First-principles data

Compound; Symmetry; Case; Method; Remark; Result
Cd6S5Se; P2/m, No. 10; substitutional P on the S site (site 3 of 3), site fraction 1/10; DFT (r2SCAN); -; "unit-cell parameter a 6.682 Å; length of lattice vector b 3.879 Å; c-axis length 9.597 Å; mean distance between the dopant and its 6 nearest neighbours 2.727 Å; atomic volume change ΔΩ/Ω0 0.011 %"
BiSbSe3; -; sheet; HSE06@PBE; -; calculated bandgap energy 1.1 eV
VMo2TaS8; Pmm2, No. 25; neutral Mo vacancy (site 2 of 2), 24 atoms per supercell, pure elements as reference; HSE06+D3(BJ); doubtful: it includes the strain energy of another functional's geometry; defect formation energy 5.3 eV
ZrPt2S2Te4; P3m1, No. 156; -; OFR2; -; electronic density of states near the Fermi level (within about 0.4 eV) 0.404 states/eV per atom
Ga3N2P(100) surface; Imm2, No. 44; thickness t = 6.8 Å; hybrid DFT (HSE06); -; γ_surf 1.0 J/m2
TiTaAl4(010) surface; Cmcm, No. 63; thickness t = 12.2 Å; r2SCAN+SOC; -; work function Φ 4.2 eV
LaIr3Zn2; P6/mmm, No. 191; neutral B interstitial, 36-site supercell; HISS; -; electronic density of states near the Fermi level (within about 0.4 eV) 0.393 states/eV per atom
CaAuGa(100) surface; Imm2, No. 44; thickness t = 6.7 Å; DFT (r2SCAN); -; γ_surf 1.1 J/m2
Fe4Co3Ni; Pmmm; neutral Co-on-Ni antisite, 32-atom cell, from the pure elements; DFT (PBEsol); -; defect formation energy -0.3 eV
MnCoSi2; P4/mmm, No. 123; -; WC; -; electronic density of states near the Fermi level (within about 0.4 eV) 0.377 states/eV per atom
beta-NaFeO2-type magnesium tin nitride(100) surface; -; thickness t = 11.8 Å; MS1; doubtful: it includes the strain energy of another functional's geometry; γ_surf 1.7 J/m2
rhombohedral perovskite LaNiO3; -; -; hybrid DFT (HSE06); -; electronic density of states near the Fermi level (within about 0.2 eV) 0.229 states/eV per atom
Hf4Al2S; P-1, No. 2; -; DFT (PBEsol); -; calculated bandgap energy 0.0 eV
KCrS2O8; P-3, No. 147; -; MVS; -; highest spin magnetic moment among all atomic sites 2.863 μ_B
Y2Sc3InN6; C2, No. 5; neutral Sc vacancy (site 3 of 3), 36-site supercell; mBEEF; -; "calculated largest Eg near the Fermi energy 1.735 eV; calculated HOMO-LUMO energy gap ΔEHL 0.000 eV"
ScBiS3(100) surface; P2_1/m, No. 11; thickness t = 6.1 Å; DFT (r2SCAN); -; VBM depth below vacuum 6.2 eV